First-principles data

Ge4S7O [P1, triclinic] by DFT-PBEsol → hole mass (harmonic mean over directions) 0.711 m_e, shear modulus (Hill average) 15.71 GPa, Young's modulus (Hill average) 37.33 GPa, highest zone-centre vibration of the computed cell 749.5 cm⁻¹, energy of mixing from GeO2 and GeS2 in the P41212 structure 25.04 meV/atom, Poisson's ratio (Hill average) 0.188
Cs3TeO3F3 [R3, rhombohedral] by DFT (r2SCAN) → lowest optical phonon at the zone centre (negative if imaginary) 32.03 cm⁻¹, mean electronic relative permittivity 2.588, long-wavelength refractive index (mean over directions) 1.609, birefringence (extraordinary less ordinary index) -0.014
KSrP [R-3m, rhombohedral] by DFT (r2SCAN) (remark: doubtful) → hole mass (harmonic mean over directions) 1.694 m_e
Cu2Al2SeS3 [C2, monoclinic], uniaxial [010] strain of +2% by DFT (r2SCAN) → calculated band gap 1.97 eV
In6AsP2Sb3 [C2/m, monoclinic] by HISS → density of states within about 0.4 eV of the Fermi level 0.361 states/eV per atom, energy of mixing from In2AsSb and In2PSb in the R-3m structure 0.826 meV/atom
Hf2GeS4Se2 [Cm, monoclinic] by r²SCAN+D3(BJ) → mean distance from the Ge site to its 6 nearest neighbours 2.549 Å
HfCu2 [P6/mmm, hexagonal] by SG4 → volume 14.6 Å³/atom
Co2PtNiAlSi [I2_12_12_1, orthorhombic] by PET-OMAD-S (machine-learned potential) → lowest optical phonon at the zone centre (negative if imaginary) 83.88 cm⁻¹